Computed values

compound	symmetry	system	method	remark	surface energy [J/m2]
ordered Mg2.875Hg0.125N2(011) surface	P1, no. 1	-	r2SCAN	-	1.6
Sr2NiBON(001) surface	P4/nmm, no. 129	spin-unpolarized	r2SCAN+rVV10	-	0.7
MgAl2SnN4	I-4	(112) surface	r2SCAN	may be polar	2.8
Cu-Be compound CuBe3	P-4m2, no. 115	(113) surface	r2SCAN	-	2.5
cobalt zinc gallium germanide (Co2ZnGa4Ge)	P2, no. 3	(111) surface, spin-unpolarized	r2SCAN+rVV10	-	1.2
Y2Si2O7(100) surface	Fd-3m, no. 227	-	r2SCAN	-	1.3
Zr3Sb	I-4	(101) surface	r2SCAN	-	1.6
tantalum gallium silicide (Ta5GaSi3)	Pnma, no. 62	(301) surface	r2SCAN	-	2.2
UNF3(11-23) surface	R-3c, no. 167	-	r2SCAN+rVV10	-	0.7
barium gallium tantalum oxide (Ba2GaTaO6)	Fm-3m, no. 225	(100) surface	r2SCAN	-	1.2
GeTe2	P63mc	(10-10) surface	r2SCAN+rVV10	perhaps lowered by a distortion	0.4
Fe2Co	P4/mmm	(001) surface	r2SCAN	-	2.8
lithium indium zirconium sulfide (LiInZr2S6)	I41/amd, no. 141	(112) surface	r2SCAN+rVV10	may be polar	0.7
titanium tantalum oxide (Ti3TaO2)	P-6m2, no. 187	(10-11) surface	r2SCAN	-	2.2
TlBi15O8F32(11-1) surface	P1, no. 1	-	r2SCAN+rVV10	-	0.6
GdSiPN4(001) surface	I-4, no. 82	-	r2SCAN	-	1.9
Pt-Cu-Al compound Pt2CuAl	P4/mmm, no. 123	(221) surface	r2SCAN	-	1.9
TlAgMg3Te5	P1	(01-1) surface	r2SCAN+rVV10	-	0.5
zirconium aluminum germanide (ZrAl2Ge)	I4/mmm, no. 139	(001) surface	r2SCAN	-	1.1
Ca4Ga6O13	I-43m	(211) surface	r2SCAN	-	1.2
actinium telluride (AcTe2)	P21/c, no. 14	(11-2) surface	r2SCAN+rVV10	-	0.6
NaCd3O4	Pm-3m	(100) surface	r2SCAN	-	0.7
cesium copper scandium sulfide (CsCuSc2S4)	P2/m, no. 10	(10-2) surface	r2SCAN+rVV10	-	0.5
Y-Ru-Ir compound Y2RuIr	P4/mmm, no. 123	(212) surface	r2SCAN	-	1.8